Computed values

Compound	Symmetry	System	Theory	Remark	Result
an O vacancy near the interface of amorphous HfO2 on amorphous SiO2	-	5.6 Å into the amorphous HfO2 from interface 2, total charge +1, reaction: H in the O vacancy → the vacancy + H on a nearby anion	HSE06	one path at one site in one model; not checked against measurements	forward activation energy 3.14 eV
β-Si3N4	P63/m	Re on Si's site, charge +2, spin 1/2, about Cs symmetry, nucleus: Si with 4 N at 1.70 to 1.78 Å, 3.03 Å from the atom with the most spin, mean of 2 alike	HSE06	-	atomic spin population (Voronoi partitioning) 0.010 electrons; integrated s spin density inside the atomic PAW sphere 0.003 electrons; p-orbital spin population in the atom's PAW sphere 0.007 electrons; integrated d spin density inside the atomic PAW sphere 0.001 electrons
a single Pd adatom on monolayer 1T-HfS2	-	unreacted with the surface	HSE06+D3(BJ)//r2SCAN+rVV10	the same calculation in r2SCAN+rVV10 missed its lab check	adatom binding energy E_b, free-atom reference (positive = bound) 3.28 eV
AlN with dual cation substitution by Mg (12.5%) and Ge (12.5%) in the layered-hexagonal (h-BN-type) phase, layers held planar	-	stress-free, one quasi-random Al36Mg6Ge6N48 cell	PBEsol	not checked against measurements	unit-cell parameter a 3.333 Å; cell length c 4.211 Å
formation of SiCl(CH2)(CH3)2 and CHF3 from SiCl(CH3)3 and CF3 via gas-phase abstraction	-	-	CCSD(T)//ωB97X-D3(BJ)	-	ΔH_rxn at 298 K -22.3 kJ mol⁻¹
Ca-doped InP (F-43m, 3.1×10²⁰ cm⁻³, 1.56% of In sites substituted)	-	periodic array of neutral dopants, at the undoped r2SCAN+rVV10 lattice, no spin-orbit coupling	r²SCAN	the same calculation in HSE06 missed its lab check	upward shift of the absorption onset energy 0.221 eV; hole optical mass 0.578 m_0; bare plasma energy 0.855 eV
MoF6* + SiH3* → MoF5* + SiH3F* step on the (110) surface of Mo5Si3 with Si termination	-	-	harmonic transition-state theory on optB88-vdW//rev-vdW-DF2	the same calculation in rev-vdW-DF2 missed its lab check on barriers; a lower path, on which other bonds change too, may exist; further bonds break past the saddle	log10 of the site-normalized forward rate constant in s⁻¹ at unit coverages, 200 °C -3.9; log10 of the site-normalized forward rate constant in s⁻¹ at unit coverages, 300 °C -0.9; log10 of the site-normalized forward rate constant in s⁻¹ at unit coverages, 400 °C 1.3; lg(k_rev/s⁻¹) at 300 °C, site-normalised, unit coverages -9.5
diamond-cubic Ge	Fd-3m	S on Ge's site next to Sn on Ge's site, net spin 0 μB at charge +2 and 1 μB at charge +1	DD-r2SCAN	-	offset ΔQ of the potential energy curve minima for charge states +2 and +1 1.21 amu^½ Å; largest atomic displacement between the +2 and +1 charge states 0.05 Å
decomposition of surface-bound HCHO to surface-bound CH2 and O on Ru(0001) with 5.9 coadsorbed C2H5 per nm²	-	1.02 nm² cell	r2SCAN+rVV10//rev-vdW-DF2	the same calculation in rev-vdW-DF2 missed its lab check on clean surfaces' barriers; the layer rearranges into a higher form than its reference, and a lower one may exist	activation energy of the reverse reaction from the separately adsorbed products 2.22 eV
clean anatase TiO2(101) surface	-	I atom (bonded to Hf, and to Ti of the surface; one of 3 alike) of intact adsorbed HfI4, coverage 0.86 per nm²	HSE06 ΔSCF on r2SCAN+rVV10 geometries	not checked against measurements	I 3d5/2 BE shift (reference: I attached to Hf in HfI4 vapor) -1.90 eV
clean AlN(10-10)	-	surface N atom (bonded to 3 Al, and to Mo of the adsorbate; level with the adsorbate-free surface's top heavy atom) beside reacted MoF6 (split into F4Mo (on Al and N) and 2 × F (on Al)), coverage 1.08 per nm²	r2SCAN+rVV10	other products may be lower	shortest N–Al bond length 1.90 Å; maximum N–Al bond length 2.01 Å; d(N–Mo_ads) 1.94 Å
ordered In0.25Al0.75As	P-43m	K dopant on an In site, an ordered alloy	r2SCAN with HSE06 band edges + a polaron self-interaction correction	may be too deep; a charge may not be stable	(-/2-) thermodynamic transition level above the valence band edge 1.30 eV; (-/2-) thermodynamic transition level below the conduction band edge 0.85 eV
reaction Al(CH3CH(CH2)CH3)3Cl* + TiCpCl2* → Al(CH3CH(CH2)CH3)2Cl* + Ti(CH3CH(CH2)CH3)CpCl2* on Al-terminated Al3Ti(110)	-	-	harmonic transition-state theory on rev-vdW-DF2	this method missed its lab check on barriers; an adsorbate's ring lies on the surface, and has nearly left its metal; further bonds break past the saddle	lg(k_rev/s⁻¹) at 300 °C, site-normalised, unit coverages -0.5
bare W(110) surface	-	one impact of a neutral 25 eV Ne atom, incident along the normal, aimed at a point 0.1 Å from the highest W atom, on a line that passes 0.10 Å from W at the top and 1.48 Å from W 2.1 Å below the top, slab at 0 K, at the moment of the greatest force on the projectile	r²SCAN	not checked against measurements; one trajectory, not a mean	potential energy V (zero for the slab at rest with the projectile far away) 22.86 eV
2H-molybdenum disulphide	P63/mmc	C dopant on a S site paired with a W dopant on a Mo site, 2H polytype, at the measured lattice, charge -1, Cs symmetry, local vibrational mode: the 3rd highest of 3	r²SCAN	-	harmonic vibrational frequency shift on substituting ¹³C for the defect's ¹²C -21.5 cm^-1
reaction Al(N(CH3)2)(CH3O)* → Al(N(CH3)2)* + CH3O* on Al-terminated D023-ZrAl3(110)	-	-	rev-vdW-DF2	this method puts whole depositions too far uphill	ΔE of reaction with adsorbates at infinite separation 0.13 eV